m-hafnium(IV) oxide, Hᵢ–Sr(Hf) center, M_tot = 1 μ_B at q = +2, M_tot = 0 μ_B at q = +1, metastable state at q = +1
functional: HSE06 hybrid DFT
remark: the host also self-traps holes; from an extrapolated curve; such barriers missed their lab check, and real ones can be far lower
classical capture barrier from the configuration-coordinate curves (hole capture at charge +1): 0.14 eV
Marcus capture barrier (hole capture at charge +1): 0.16 eV

CH₃C(CH₃)CH₃* → CH₃CCH₃* + CH₃* on N/Ti-terminated TiN(100)
functional: RPBE//rev-vdW-DF2
remark: not checked against measurements
reaction energy (each species adsorbed separately): 1.42 eV

clean Ru(0001) surface after addition of 5.3 Cl/nm², recoil ejection of Cl from the surface, 4.096 eV primary knock-on atom Cl in the topmost position, 3 Cl–Ru bonds to the slab, directed along the normal toward vacuum, 0.76 nm² cell, 0 K, one simulation
functional: r2SCAN molecular dynamics
greatest force pulling the Cl back: 2.06 eV/Å
rise of the Cl at the greatest force: 0.68 Å
angle of its flight from the normal (as the Cl comes clear): 0 degrees
kinetic energy of its lateral motion (as the Cl comes clear): 0.00 eV
kinetic energy of the slab (as the Cl comes clear): 0.02 eV
largest displacement in the slab (as the Cl comes clear): 0.07 Å

tetragonal dititanium nitride [P4₂/mnm, No. 136], vacancy-mediated platinum diffusion, on the Ti sublattice, in a pair with one Ti vacancy
functional: optB86b-vdW on r2SCAN geometries
remark: the same calculation in r2SCAN missed its lab check
activation energy of diffusion at a fixed vacancy concentration: 1.55 eV

van der Waals heterostructure of monolayer WSe₂ on polar monolayer Ga₂Se₃ (α-In₂Se₃ structure), 2×2 on √3×√3 cells, rotated by 30°, the polar layer strained to fit
functional: r2SCAN+rVV10
remark: not checked against measurements
biaxial strain of the α-In2Se3-type Ga2Se3 layer: 1 %
biaxial strain of the WSe2 layer: 0.00 %

the gas-phase dissociation InH(OEt)⁻ → InH⁻ + OEt
functional: ωB97M-V//ωB97X-D3(BJ)
remark: not checked against measurements; a structure keeps a stray imaginary mode
dissociation energy at 0 K: 3.36 eV

Co substituting for Ni at the Σ3 (112)[1-10] symmetric tilt grain boundary in CsCl-type NiAl, 2.49 solute atoms per nm²
functional: r2SCAN meta-GGA
remark: the solute's site lies off the boundary plane
shortest Co-Al distance: 2.44 Å
shortest Co-Ni distance: 2.85 Å
expansion normal to the boundary, relative to the clean one: 0.01 Å

amorphous In-Ga-Zn oxide (In:Ga:Zn = 2:1:3), hydroxyl's H at interstitial H (charge +1)
functional: LAK on r2SCAN geometries
remark: such values missed their lab check, which had only other elements; a learned potential made the glass; some sites include a lasting rearrangement of the glass
size of the quadrupole coupling C_Q of ²H (mean over 8 sites): 0.213 MHz
size of the quadrupole coupling C_Q of ²H (lowest of 8 sites): 0.142 MHz
size of the quadrupole coupling C_Q of ²H (highest of 8 sites): 0.281 MHz
scatter (1σ) of the size of the quadrupole coupling C_Q of ²H (over 8 sites): 0.053 MHz

the aqueous oxidation of the Ge-Sn bond of Ge(OH)3-SnH3 (a cluster model of GeSn) by HO2⁻, 3 further explicit waters, etchant at 1 mol/L, multistep oxidation
functional: ωB97M-V/C-PCM//B3LYP-D4
remark: this method missed its lab check
Gibbs energy of the reactant complex relative to the separated reactants (25 °C): -3.9 kJ/mol
Gibbs energy of the first transition state relative to the separated reactants (Ge-O forms, 25 °C): 7.4 kJ/mol
Gibbs energy of the intermediate relative to the separated reactants (adduct, 25 °C): -12.2 kJ/mol
Gibbs energy of the second transition state relative to the separated reactants (Sn-O forms, Ge-Sn breaks, O-O breaks and 2 H transfers, 25 °C): 40.7 kJ/mol
Gibbs energy of the product complex relative to the separated reactants (25 °C): -355.6 kJ/mol

(101) surface of α-cristobalite SiO₂ with a single-silanol density of 4.9 nm⁻², C atom (in C4H11NSi; bonded to 3 H and Si) of the adsorbed product of the step O-SiMe2(NMe2)* + H → O-SiMe(NMe2)(CH2)* + H2 (earlier: SiMe2(NMe2)2 binds at O-H and loses NMe2 as HNMe2), θ = 0.61 nm⁻²
functional: r2SCAN ΔSCF on r2SCAN+rVV10 geometries
remark: not checked against measurements; the product may have lower forms
core-level C 1s binding-energy shift (relative to C bonded to 3 H and Si in gaseous SiMe2(NMe2)2): 0.38 eV
initial-state part of the C 1s shift (relative to C bonded to 3 H and Si in gaseous SiMe2(NMe2)2): 0.92 eV
final-state (screening) part of the C 1s shift (relative to C bonded to 3 H and Si in gaseous SiMe2(NMe2)2): -0.54 eV

gas-phase dissociative ionization e⁻ + tBuF → CH3CFCH3⁺ + CH3 + 2 e⁻, parent molecule: tert-butyl fluoride
functional: PBE0-D3(BJ)//ωB97X-D3(BJ)
thermochemical threshold energy at 0 K: 10.74 eV

reaction of H₃PO₄ with Ge(OH)₂F–OSiH₃ (model compound for oxidized SiGe) that cleaves the Ge–O linkage in aqueous solution, 3 additional explicit water molecules, 1 M etchant, associative mechanism
functional: ωB97M-V/C-PCM//B3LYP-D4
remark: this method missed its lab check
Gibbs energy barrier at 25 °C (largest rise from the reactants or any minimum reached first): 55.6 kJ/mol
log10 of the Eyring rate per bond in s⁻¹ (25 °C, 1 mol/L of etchant): 3.1

Pca2₁ Hf₀.₅Zr₀.₅O₂ with 6.25% La on cation sites, compensated by vacancies on 1.56% of O sites, (111) layer, +2% biaxial strain, one quasi-random Hf₁₅Zr₁₅La₂O₆₃ structure, lowest polarization-inversion path found with no constraint on the path, 32 formula units
functional: DFT (PBEsol)
remark: not checked against measurements
switching barrier: 13.8 meV per formula unit

aqueous-phase hydrolysis by H2O of the Si–N bond of the SiO_xN_y model cluster Si(OSiH₃)(NH₂)₂-NHSiH₃, in neat water with 3 additional explicit waters, associative route
functional: r2SCAN-D4/SMD//B3LYP-D4
remark: this method missed its lab check
Gibbs energy of the reactant complex relative to the separated reactants (25 °C): 8.4 kJ/mol
Gibbs energy of the first transition state relative to the separated reactants (Si-O forms, 25 °C): 69.4 kJ/mol
Gibbs energy of the first intermediate relative to the separated reactants (adduct, 25 °C): -17.5 kJ/mol
Gibbs energy of the second intermediate relative to the separated reactants (adduct, 25 °C): 23.9 kJ/mol
Gibbs energy of the third intermediate relative to the separated reactants (adduct, 25 °C): 2.0 kJ/mol
Gibbs energy of the fourth transition state relative to the separated reactants (Si-N breaks, 25 °C): 8.0 kJ/mol

rock-salt Zn₀.₆₇Mg₀.₃₃O with 8.33% Y substitution and 4.17% compensating cation vacancies (both per cation site), zero stress, one Zn₂₆Mg₁₆Y₄O₄₈ special quasirandom structure (SQS)
functional: r2SCAN meta-GGA
remark: the same calculation in HSE06 missed its lab check
calculated band gap (counting any defect levels): 2.6 eV

α-Al2O3 [R-3c], Ir on Al's site, in its lowest form at each charge
functional: HSE06 hybrid DFT
remark: the supercell may bias an open shell's anisotropy; not checked against measurements
lowest principal value of the elastic dipole (positive if it expands the crystal) (charge +2, Fermi level at the valence band top): 5.5 eV
middle principal value of the elastic dipole (positive if it expands the crystal) (charge +2, Fermi level at the valence band top): 8.9 eV
highest principal value of the elastic dipole (positive if it expands the crystal) (charge +2, Fermi level at the valence band top): 23.2 eV

C [Fd-3m], coherent twin boundary on (111), with 2×10²⁰ free electrons per cm³
functional: PBEsol on r2SCAN geometries
remark: not checked against measurements
fault energy: 104 mJ/m²

BCl₃(a) → BCl₂(a) + Cl(a) on the Ni(111) facet
functional: rev-vdW-DF2
remark: not checked against measurements
reaction energy (each species adsorbed separately): -0.71 eV

MoBr₃ on I-precovered Mo(110) (5.3 I/nm²), supercell area of 1.12 nm²
functional: r2SCAN+rVV10//rev-vdW-DF2
remark: the same calculation in rev-vdW-DF2 missed its lab check on clean surfaces; the layer rearranges into a higher form than its reference, and a lower one may exist
adsorption energy (negative if bound): -3.79 eV

cubic LiAl₃ [Pm3̄m, No. 221], V(Li)
functional: r2SCAN + dilute-defect thermodynamics with r2SCAN vibrations
remark: this method missed its lab check on diffusion in compounds
log10 of the equilibrium concentration per lattice site at 400 °C (stoichiometric crystal): -5.1
log10 of the equilibrium concentration per lattice site at 400 °C (0.2 at.% excess Al): -5.0
log10 of the equilibrium concentration per lattice site at 400 °C (0.2 at.% excess Li): -5.1

ZrO2 [Pca21], interstitial Mn
functional: r2SCAN meta-GGA
Bader charge of the Mn atom (defect charge +4): 1.90 e
Bader charge of the Mn atom (defect charge +1): 1.02 e
Bader charge of the Mn atom (defect charge -1): 0.54 e
Bader charge of the Mn atom (defect charge -2): 0.39 e
Bader charge of the Mn atom (defect charge -3): 0.09 e

β-phase Si₃N₄(0001) with surface group densities of 6.0 nm⁻² (NH₂) and 6.0 nm⁻² (NH), reaction N-SiCl3* + H → N-SiCl2* + HCl (ligand's removal by a hydrogen atom; following N-H* + SiCl4 → N-SiCl3* + HCl; the grafted Si is bonded to one NH of the surface), 1.50 nm² supercell
functional: HSE06-D3(BJ)//r2SCAN+rVV10
remark: not checked against measurements
adsorption energy before reaction (negative if bound): -0.03 eV
reaction energy (from the separated reactants to the separated products): 0.27 eV
reaction energy (from the separated reactants to the adsorbed products, before desorption): 0.11 eV
desorption energy of the gaseous product: 0.16 eV

c-diindium trioxide, Co(In), charge +1, spin 1/2, on the In site with 6 O at a mean 2.18 Å, about S6 symmetry, nucleus: In with 6 O at 2.11 to 2.22 Å, 3.82 Å from the atom with the most spin, mean of 6 alike
functional: HSE06 hybrid DFT
quadrupole coupling eQVzz/h of ¹¹⁵In: -146 MHz
field-gradient asymmetry η: 0.39
net spin on the atom (in its Voronoi cell): 0.001 electrons
net s spin on the atom (in its PAW sphere): 0.001 electrons
net p spin on the atom (in its PAW sphere): 0.001 electrons
net d spin on the atom (in its PAW sphere): -0.001 electrons

an isolated pair of neutral Zr and La atoms, lowest electronic state found, classical scattering by the repulsive part of the potential, by centre-of-mass energy
functional: scalar-relativistic CCSD(T)
remark: not checked against measurements
momentum-transfer cross section (at 100 eV): 5.61 Å²
momentum-transfer cross section (at 300 eV): 3.57 Å²
momentum-transfer cross section (at 1000 eV): 1.94 Å²
momentum-transfer cross section (at 3000 eV): 1.04 Å²